Simulation summary

crystal  space group  system  method  result
TiNbGeSi3  C2  uniaxial [100] strain of -0.5%  DFT-PBE  density of states at the Fermi level 0.261 states/eV per atom
NaCdSb  Pnma  -2.4% biaxial strain parallel to (100)  DFT-r2SCAN  total energy per atom referenced to zero strain 9.267 meV atom⁻¹; ⟨σ_∥⟩ (tension positive) -2.392 GPa
Sc2InN3  P-3m1  -  r²SCAN+D3(BJ)  electron effective mass 0.54 m_0
FeCoB  Pbcm  uniaxial [001] strain of -0.75%  MACE-MPA-0 (machine-learned potential)  volume 8.7 Å³ per atom